Calculated properties

With RPBE//r2SCAN+rVV10, we obtain for the etch reaction MgCl2(s) + CNCH3(g) → MgCl2(CNCH3)(g) of crystalline MgCl2 (R-3m) (remark: only r2SCAN+rVV10 has a lab check's verdict) an overall reaction energy per atom removed of 0.63 eV. Calculations on the etch reaction GaF3(s) + H2(g) → GaHF2(g) + HF(g) of bulk GaF3 (R-3c) with RPBE//r2SCAN+rVV10 (remark: only r2SCAN+rVV10 has a lab check's verdict) yield an overall reaction energy per atom removed of 1.36 eV. With r2SCAN+rVV10, we obtain for the reaction Zr* + 4 F* + 3 CH3COOH(g) → ZrF(CH3COO)3(g) + 3 HF(g) at the added Zr atom (originally bonded to 6 F) on β-ZrF4(100) with one added ZrF4 unit (in-plane supercell area: 1.54 nm2) (remark: this method missed its lab check on which materials etch) an overall reaction energy per atom removed of 2.25 eV. Calculations on the reaction Pd* + 2 Cl* + CF3COOH(g) → Pd vacancy + PdCl(CF3COO)(g) + HCl(g) at a top Pd atom (originally bonded to 4 Cl) on α-PdCl2(110) (1.55 nm² cell) with rev-vdW-DF2//r2SCAN+rVV10 (remark: r2SCAN+rVV10 missed its lab check on which materials etch) yield an overall reaction energy per atom removed of 4.76 eV.